DFT results

Sc₂Si₂O₇(110) with an Ir(110) overlayer by r2SCAN+rVV10 (remark: this method failed a lab check: work of separation) → work of separation 1.43 J/m^2
a-P₀.₉Si₀.₁O₂.₄₅/Si interface by dielectric-dependent PBE0 (remark: a learned potential made the glass; this method failed its lab check) → computed insulator band gap 9.252 eV
Cd on Ge(001) by r2SCAN with HSE06 band edges → n-type Schottky barrier height 0.71 eV, p-type Schottky barrier height -0.06 eV
β-Ga₂O₃(-201)–Pt interface by r2SCAN → interfacial energy 2.10 J/m^2
SnSe₂(0001)/OsSi(100) heterojunction by r2SCAN+rVV10 with HSE06 band edges → barrier height for holes going from SnSe₂ to OsSi -1.04 eV, barrier height for electrons going from OsSi to SnSe₂ -0.57 eV
Pb₂ZrTiO₆(100) [perovskite (110)] with a LaSn₃(110) overlayer by r2SCAN+rVV10 → shortest film–substrate distance 2.21 Å
As substituting for Si at the interface between Ti₃SiC₂(0001) and 4H-SiC(0001), 3.05×10¹⁴ cm⁻² by r2SCAN (remark: the cell has a built-in field; a lone dopant may differ; an idealized interface; this method failed its lab check on Si and Ge) → n-type Schottky barrier ΦBn 0.54 eV, SBH for holes 2.06 eV
amorphous Be0.8Hf0.2O1.2 on InGaAs2 by r2SCAN with hybrid band edges (remark: a learned potential made the glass; this method failed its lab check) → conduction-band offset ΔEc (Be₀.₈Hf₀.₂O₁.₂ minus InGaAs₂) 3.637 eV, valence-band offset ΔEv (barrier for holes from InGaAs₂ into Be₀.₈Hf₀.₂O₁.₂) 3.256 eV